Simulation summary

Crystal, Space group, System, Functional, Remark, Result
InGaZnO4 (IGZO), P2/m, "Se substitutional on O, Ga and Zn ordered in rows, charge +3, spin 1/2, on the O site with 1 Ga and 3 In at a mean 2.15 Å, about C1 symmetry, nucleus: In with 6 O at 2.14 to 2.22 Å, 4.19 Å from the atom with the most spin", HSE06, this charge is never the stable one; the isotropic part lacks core polarization, principal ¹¹⁵In hyperfine value (smallest in size) 31.7 MHz; principal ¹¹⁵In hyperfine value (middle in size) 32.1 MHz; principal ¹¹⁵In hyperfine value (largest in size) 55.5 MHz
α-cristobalite SiO2(101) with 4.9 single Si-OH groups per nm², -, "reaction Hf-O-H* + LaCp3 → Hf-O-La(C5H5)2* + CpH (next cycle's ligand exchange; following O-H* + HfCl4 → O-HfCl3* + HCl and then O-HfCl3* + H2O → O-HfCl2(OH)* + HCl and then O-HfCl2(OH)* + H2O → O-HfCl(OH)2* + HCl and then O-HfCl(OH)2* + H2O → O-Hf(OH)3* + HCl; the grafted Hf is bonded to one O and one OH of the surface), surface supercell of 1.63 nm²", RPBE//r2SCAN+rVV10, r2SCAN+rVV10 missed its lab check on barriers, "activation barrier (from the adsorbed state) 0.56 eV; transition-state energy (relative to the separated reactants) 0.74 eV; reverse barrier (from the adsorbed products) 0.68 eV; overall barrier (largest rise from any state to a later one, desorption included) 0.74 eV"
"slab model of the tetragonal HfO2 (001) surface (P42/nmc, free-standing, 6 cation layers)", -, "Miller indices referred to a 3.6 × 3.6 × 5.2 Å cell, 1 HF adsorbed per 25 Å² surface cell on each side", r2SCAN on r2SCAN+rVV10 geometries, not checked against measurements, energy of the crystal that it was cut from relative to the bulk monoclinic (P21/c) phase 147.5 meV per cation
otherwise H-covered Si(110), -, "band of the bend of H bonded to two Si (one mode per cell) at the reacting site after the step SiH2Cl* → SiH* + HCl(g) (at two bonded surface atoms (Si-SiH2Cl and Si-H)), 1.3 nm² cell", r2SCAN+rVV10, the product may have lower forms, harmonic wavenumber 683 cm-1; harmonic wavenumber with D in place of H 488 cm-1